{"compound": "Mg4ZnCdO6", "space_group": "Pm", "method": "r2SCAN meta-GGA", "minimum first-shell distance around Mg [Å]": 2.069, "maximum distance from Mg to its first-shell neighbors [Å]": 2.180}
{"compound": "thortveitite-type Mg2As2O7", "space_group": "C2/m", "method": "DFT (PBE)", "minimum first-shell distance around Mg [Å]": 2.071, "maximum distance from Mg to its first-shell neighbors [Å]": 2.225}